Formula & System & Functional & Remark & Reaction energy of ligand uptake [eV] \\
\hline
ZrF$_{4}$(100) in the β phase & reaction Zr(HCOO)2* + F* + HCOOH(g) → Zr(HCOO)3* + HF(g) at a top Zr atom (originally bonded to 6 F), 1.54 nm² surface cell & rev-vdW-DF2//r2SCAN+rVV10 & not checked against measurements & -0.26 \\
ScF$_{3}$(100) surface at a six-coordinate site & reaction ScI* + F* + HI(g) → ScI2* + HF(g) at a top Sc atom (originally bonded to 6 F), 1.62 nm² surface cell & RPBE//r2SCAN+rVV10 & not checked against measurements & 0.28 \\
clean amorphous HfO$_{2}$ surface & reaction Hf(acac)2* + Hacac(g) → Hf(acac)3* + H* (on O) at a top Hf atom (originally bonded to 5 O), 1.19 nm² surface cell & RPBE//r2SCAN+rVV10 & not checked against measurements; a state may be metastable; crowded by its periodic images; one patch of a glass that a learned potential made & -0.45 \\
YF$_{3}$(010) & reaction Y(C2H5)* + F* + C2H6(g) → Y(C2H5)2* + HF(g) at a top Y atom (originally bonded to 8 F), 1.66 nm² surface cell & HSE06-D3(BJ)//r2SCAN+rVV10 & not checked against measurements & 2.90 \\